DFT results

At the DFT-r2SCAN level, ZrTi4Ga2 in Cmmm shows a resistivity times mean free path along worst axis of 53.9 ×10⁻¹⁶ Ω m².
According to DFT-r2SCAN, La2Pt6SbSi in Pmmn has a resistivity times mean free path along worst axis of 30.9 ×10⁻¹⁶ Ω m².
According to DFT-r2SCAN, Ga2MgPd4Sc in P4/mmm has a resistivity times mean free path along worst axis of 10.9 ×10⁻¹⁶ Ω m².
According to DFT-r2SCAN, CGeHfNb in P-3m1 has a resistivity times mean free path along worst axis of 27.6 ×10⁻¹⁶ Ω m².